Task: estimate the r2SCAN result for Ti3Mn3Ge2Si in P-62m.
Answer: formation energy -0.63 eV per atom

Task: estimate the r2SCAN result for Ti<sub>6</sub>GaGe in Fm-3m (remark: the magnetic order is undecided).
Answer: magnetic moment 0.00 μB per atom

Q: What does r2SCAN give for Ir2MoO6 in P42/mnm?
A: The formation energy is -1.34 eV per atom.

Task: estimate the r2SCAN result for Sc<sub>4</sub>BN<sub>5</sub> in P2<sub>1</sub>/c.
Answer: density 4.01 g/cm³, energy above competing phases 65 meV/atom and cohesive energy 6.58 eV/atom

Task: estimate the r²SCAN+rVV10 result for Mn<sub>5</sub>CP<sub>2</sub> in Pbam.
Answer: formation energy -0.39 eV per atom

Task: estimate the r2SCAN result for HfSi<sub>3</sub> in I4/mmm.
Answer: density 6.25 g/cm³, energy above competing phases 272 meV/atom, cohesive energy 5.25 eV/atom and states at Fermi level 0.33 per eV per atom

Task: estimate the r2SCAN result for Ti<sub>3</sub>NbGe<sub>2</sub> in Pmc2<sub>1</sub>.
Answer: density 6.42 g/cm³, energy above competing phases 35 meV/atom, cohesive energy 5.33 eV/atom and states at Fermi level 0.46 per eV per atom

Q: What does r²SCAN+DMFT at 600 K with a fixed double counting, paramagnetic give for LuFeBC in Pmc21 (double counting: fixed, bands: r2scan, kelvin: 600)?
A: The paramagnet's gap by DMFT is 0.0 eV, the paramagnet's largest lasting local moment along one axis by DMFT is 0.80 μB and the largest instantaneous local moment along one axis by DMFT is 1.91 μB.

Q: What does PBEsol+DMFT at 600 K with a fixed double counting, paramagnetic give for NbCr<sub>2</sub>C<sub>2</sub> in P-3m1 (double counting: fixed, bands: pbesol, kelvin: 600)?
A: The paramagnet's gap by DMFT is 0.0 eV, the mass enhancement by DMFT is 1.86, the electronic heat capacity coefficient γ by DMFT, per formula unit is 18.8 mJ/(mol K²), the paramagnet's largest lasting local moment along one axis by DMFT is 0.85 μB and the largest instantaneous local moment along one axis by DMFT is 2.19 μB.

Task: estimate the r²SCAN+rVV10 result for CuInO(AsO<sub>4</sub>) in P-1.
Answer: formation energy -1.41 eV per atom

Q: What does r2SCAN give for Al<sub>2</sub>AsP in P-4m2?
A: The shear modulus is 48 GPa and the Young's modulus is 121 GPa.

Q: What does r²SCAN+rVV10 give for Mg2NiP2 in I-42d?
A: The formation energy is -0.41 eV per atom.

Task: estimate the HSE06 result for Ac<sub>4</sub>Ni<sub>5</sub>Hf<sub>4</sub>Sn<sub>3</sub>Sb<sub>2</sub>F<sub>10</sub> in P3m1.
Answer: magnetic moment 0.00 μB per atom

Q: What does r²SCAN+U give for ZrVO3 in R3c?
A: The largest altermagnetic splitting is 0.11 eV, the mean altermagnetic splitting is 0.018 eV and the lead of the best altermagnetic order over the best other is 12.2 meV per magnetic atom.

Q: What does r2SCAN give for BaPdAl<sub>2</sub>O<sub>5</sub> in C2?
A: The density is 4.79 g/cm³, the energy above competing phases is 74 meV/atom and the cohesive energy is 5.70 eV/atom.

Q: What does HSE06 give for Na4CuO3 in Immm?
A: The calculated band gap is 1.70 eV.

Task: estimate the r2SCAN result for the (11-23) surface of Li2Co in R-3m.
Answer: work function 2.78 eV

Task: estimate the r²SCANh result for Mg<sub>3</sub>Sb<sub>2</sub> in P4<sub>2</sub>/nmc.
Answer: calculated band gap 1.90 eV
Experiment gives Mg3Sb2 (α, P-3m1) a band gap of 0.82 eV (298 K).

Q: What does r²SCAN+U give for Co8(AsPO7)(P2O7)3 in P1?
A: The formation energy is -2.04 eV per atom.

Q: What does PBEsol+DMFT at 600 K, paramagnetic give for MgFeO2 in Fddd?
A: The largest instantaneous local moment along one axis by DMFT is 3.87 μB, the paramagnet's largest lasting local moment along one axis by DMFT is 3.85 μB and the gap of the paramagnet by DMFT is 3.3 eV.

Q: What does r2SCAN give for moganite-type AlPO<sub>4</sub>?
A: The density is 2.62 g/cm³, the energy above competing phases is -78 meV/atom and the cohesive energy is 5.91 eV/atom.
Measurements on AlPO4 (phase not stated) find a density of 2.56 g/cm³ (specific gravity).

Task: estimate the r²SCAN+rVV10 result for Mg<sub>2</sub>Fe<sub>2</sub>Se<sub>5</sub> in C2/m.
Answer: volume 23.2 Å³ per atom

Q: What does r2SCAN give for CaTiO<sub>3</sub> in R-3?
A: The calculated least direct gap is 4.15 eV.
Experiment gives CaTiO3 (orthorhombic perovskite, Pnma) a smallest direct gap of 3.5 eV (Gamma-Gamma, approximate).

Q: What does r²SCAN+rVV10 give for ordered MnIn$_{0.5}$Ga$_{0.5}$AlTe$_3$Se in Pm, monoclinic?
A: The density is 4.99 g/cm³, the energy above competing phases is 43 meV/atom and the cohesive energy is 3.46 eV/atom.